Computed values

Formula; Symmetry; Method; Result
rhombohedral MgFe3Rh4; #166; r²SCAN; "zz component of the Mg electric-field-gradient tensor in its principal axis system 0.15 ×10²¹ V/m²; η of the EFG at Mg 0.00; modulus of the magnesium nuclear quadrupole coupling e²Qq/h 0.700 MHz; highest nuclear quadrupole resonance frequency of magnesium 0.210 MHz"
monoclinic SrSnSiO5; #15; r²SCAN; "zz component of the Sr electric-field-gradient tensor in its principal axis system 12.3 ×10²¹ V/m²; η of the EFG at Sr 0.74; modulus of the strontium nuclear quadrupole coupling e²Qq/h 90.7 MHz; highest nuclear quadrupole resonance frequency of strontium 14.4 MHz; zz component of the Sn electric-field-gradient tensor in its principal axis system -20.7 ×10²¹ V/m²; η of the EFG at Sn 0.28"
NbFeNi2; I4/mmm; r²SCAN; "zz component of the Nb electric-field-gradient tensor in its principal axis system 1.61 ×10²¹ V/m²; η of the EFG at Nb 0.00; modulus of the niobium nuclear quadrupole coupling e²Qq/h 12.5 MHz; highest nuclear quadrupole resonance frequency of niobium 2.08 MHz; zz component of the Fe electric-field-gradient tensor in its principal axis system 2.07 ×10²¹ V/m²; η of the EFG at Fe 0.00"
monoclinic Y2TiIr2; #15; r²SCAN; "zz component of the Y electric-field-gradient tensor in its principal axis system 5.76 ×10²¹ V/m²; η of the EFG at Y 0.94; zz component of the Ti electric-field-gradient tensor in its principal axis system -5.30 ×10²¹ V/m²; η of the EFG at Ti 0.50; modulus of the titanium nuclear quadrupole coupling e²Qq/h 31.7 MHz; highest nuclear quadrupole resonance frequency of titanium 6.61 MHz"
triclinic Cr2Am(P2O7)2; #2; r²SCAN+U; "zz component of the Cr electric-field-gradient tensor in its principal axis system 0.61 ×10²¹ V/m²; η of the EFG at Cr 0.32; modulus of the chromium nuclear quadrupole coupling e²Qq/h 2.23 MHz; highest nuclear quadrupole resonance frequency of chromium 1.13 MHz"
Ca2ZnAl; P4/mmm; r²SCAN; "zz component of the Ca electric-field-gradient tensor in its principal axis system -0.22 ×10²¹ V/m²; η of the EFG at Ca 0.00; modulus of the calcium nuclear quadrupole coupling e²Qq/h 0.221 MHz; highest nuclear quadrupole resonance frequency of calcium 0.047 MHz; zz component of the Zn electric-field-gradient tensor in its principal axis system 1.24 ×10²¹ V/m²; η of the EFG at Zn 0.00"
Sc2CoIn8; P4/mmm; r²SCAN; "zz component of the Sc electric-field-gradient tensor in its principal axis system 0.02 ×10²¹ V/m²; zz component of the Co electric-field-gradient tensor in its principal axis system 1.17 ×10²¹ V/m²; η of the EFG at Co 0.00; modulus of the cobalt nuclear quadrupole coupling e²Qq/h 11.9 MHz; highest nuclear quadrupole resonance frequency of cobalt 2.55 MHz"
rhombohedral Cs4Rb3KH8; #166; r²SCAN+rVV10; "zz component of the Rb electric-field-gradient tensor in its principal axis system 2.14 ×10²¹ V/m²; η of the EFG at Rb 0.43; modulus of the rubidium nuclear quadrupole coupling e²Qq/h 6.91 MHz; highest nuclear quadrupole resonance frequency of rubidium 3.56 MHz; zz component of the K electric-field-gradient tensor in its principal axis system 0.58 ×10²¹ V/m²; η of the EFG at K 0.00"
orthorhombic RbTl2SnBr5; #63; r²SCAN+rVV10; "zz component of the Sn electric-field-gradient tensor in its principal axis system 3.14 ×10²¹ V/m²; η of the EFG at Sn 0.37"
monoclinic LaZnB5O10; #14; r²SCAN; "zz component of the La electric-field-gradient tensor in its principal axis system -15.9 ×10²¹ V/m²; η of the EFG at La 0.35; modulus of the lanthanum nuclear quadrupole coupling e²Qq/h 79.3 MHz; highest nuclear quadrupole resonance frequency of lanthanum 16.8 MHz; zz component of the Zn electric-field-gradient tensor in its principal axis system 6.23 ×10²¹ V/m²; η of the EFG at Zn 0.28"
trigonal Cs3LaBi2O6; #164; r²SCAN+rVV10; "zz component of the La electric-field-gradient tensor in its principal axis system -2.04 ×10²¹ V/m²; η of the EFG at La 0.00; modulus of the lanthanum nuclear quadrupole coupling e²Qq/h 10.2 MHz; highest nuclear quadrupole resonance frequency of lanthanum 2.18 MHz; zz component of the Bi electric-field-gradient tensor in its principal axis system -49.7 ×10²¹ V/m²; η of the EFG at Bi 0.00"
triclinic MnSb2H4F16; #2; r²SCAN+U+rVV10; "zz component of the Mn electric-field-gradient tensor in its principal axis system -2.26 ×10²¹ V/m²; η of the EFG at Mn 0.09; modulus of the manganese nuclear quadrupole coupling e²Qq/h 18.0 MHz; highest nuclear quadrupole resonance frequency of manganese 5.40 MHz; zz component of the Sb electric-field-gradient tensor in its principal axis system -9.98 ×10²¹ V/m²; η of the EFG at Sb 0.64"
trigonal TiTaSbO6; #163; r²SCAN; "zz component of the O electric-field-gradient tensor in its principal axis system 4.40 ×10²¹ V/m²; η of the EFG at O 0.34; modulus of the oxygen nuclear quadrupole coupling e²Qq/h 2.72 MHz; highest nuclear quadrupole resonance frequency of oxygen 0.799 MHz"
BaCd2; Imma; r²SCAN; "zz component of the Ba electric-field-gradient tensor in its principal axis system -2.83 ×10²¹ V/m²; η of the EFG at Ba 0.35; modulus of the barium nuclear quadrupole coupling e²Qq/h 16.1 MHz; highest nuclear quadrupole resonance frequency of barium 8.23 MHz; zz component of the Cd electric-field-gradient tensor in its principal axis system 4.36 ×10²¹ V/m²; η of the EFG at Cd 0.35"
CrSiTe3; R-3; r²SCAN+rVV10; "zz component of the Cr electric-field-gradient tensor in its principal axis system -0.006 ×10²¹ V/m²; η of the EFG at Cr 0.00; modulus of the chromium nuclear quadrupole coupling e²Qq/h 0.022 MHz; highest nuclear quadrupole resonance frequency of chromium 0.011 MHz; zz component of the Si electric-field-gradient tensor in its principal axis system -3.07 ×10²¹ V/m²; η of the EFG at Si 0.00"
tetragonal Ba2Sc2Si2O; #139; r²SCAN+rVV10; "zz component of the Ba electric-field-gradient tensor in its principal axis system 3.85 ×10²¹ V/m²; η of the EFG at Ba 0.00; modulus of the barium nuclear quadrupole coupling e²Qq/h 22.0 MHz; highest nuclear quadrupole resonance frequency of barium 11.0 MHz; zz component of the Sc electric-field-gradient tensor in its principal axis system -1.32 ×10²¹ V/m²; η of the EFG at Sc 0.80"